Simulation summary

HSE06 predicts that a substitutional S impurity at the O site in monoclinic zirconium oxide (charge -1, spin 1/2, on the O site with 3 Zr at a mean 2.09 Å, about C1 symmetry, nucleus: Zr with 7 O at 2.07 to 2.28 Å, 3.17 Å from the atom with the most spin) (remark: not checked against measurements) has a quadrupolar coupling constant of ⁹¹Zr of -9.53 MHz and a η_Q of 0.57.
PBEsol on HSE06 geometries predicts that a substitutional W impurity at the Hf site complexed with a missing O atom in hafnium zirconate (Pc, #7) (polar orthorhombic phase, Hf and Zr in alternate (001) planes, charge 0, spin 1, on the O site with 2 Hf and 2 Zr at a mean 2.19 Å, about C1 symmetry, nucleus: Zr with 6 O at 2.07 to 2.21 Å, 3.33 Å from the atom with the most spin) (remark: not checked against measurements) has a quadrupolar coupling constant of ⁹¹Zr of -44.3 MHz.